InSm7Tl8Se16 (space group No. 166) | r²SCAN+rVV10 | density: 7.17 g/cm3 | decomposition energy ΔEd (compound minus competing phases): 16 meV atom⁻¹
SrTaSbO6 (space group P312) | PBE | density: 5.98 g/cm3 | decomposition energy ΔEd (compound minus competing phases): 42 meV atom⁻¹ | E_coh: 5.87 eV/atom
GaInNi4Tm2 (space group No. 25) | r²SCAN | density: 9.65 g/cm3 | decomposition energy ΔEd (compound minus competing phases): 27 meV atom⁻¹ | electronic density of states at the Fermi level N(EF): 0.59 per eV per atom
Tb2Al3C3H2 (space group No. 160) | r²SCAN | density: 5.90 g/cm3 | electronic density of states at the Fermi level N(EF): 0.162 per eV per atom
chalcopyrite MgSiP2 (space group I-42d) | r²SCAN | density: 2.28 g/cm3 | decomposition energy ΔEd (compound minus competing phases): -77 meV atom⁻¹ | E_coh: 3.81 eV/atom; vs experimental value: density = 2.296 g/cm³ (chalcopyrite, X-ray)
Ag3Mg2TaO6 (space group P6322) | r²SCAN | density: 6.99 g/cm3 | decomposition energy ΔEd (compound minus competing phases): -27 meV atom⁻¹ | E_coh: 5.10 eV/atom
NiNbTiSi2 (space group No. 8) | r²SCAN | density: 5.90 g/cm3 | decomposition energy ΔEd (compound minus competing phases): 97 meV atom⁻¹ | E_coh: 5.73 eV/atom | electronic density of states at the Fermi level N(EF): 0.44 per eV per atom
Ga2Fe (space group No. 70) | r²SCAN | density: 7.92 g/cm3 | E_coh: 3.46 eV/atom
Pt2LuSi2 (space group No. 12) | PBEsol | density: 12.32 g/cm3 | electronic density of states at the Fermi level N(EF): 0.29 per eV per atom
PbZnRuLa2 (space group No. 26) | r²SCAN | density: 8.45 g/cm3 | decomposition energy ΔEd (compound minus competing phases): 117 meV atom⁻¹ | E_coh: 4.13 eV/atom | electronic density of states at the Fermi level N(EF): 0.72 per eV per atom
PbAlO2H2F3 (space group No. 2) | r²SCAN+rVV10 | density: 5.58 g/cm3 | decomposition energy ΔEd (compound minus competing phases): -14 meV atom⁻¹ | E_coh: 4.67 eV/atom; vs experimental value: density = 5.47 g/cm³ (artroeite, single crystal, X-ray cell)
Lu3NaC (space group No. 164) | r²SCAN+rVV10 | density: 7.50 g/cm3 | decomposition energy ΔEd (compound minus competing phases): 54 meV atom⁻¹ | E_coh: 4.76 eV/atom | electronic density of states at the Fermi level N(EF): 0.61 per eV per atom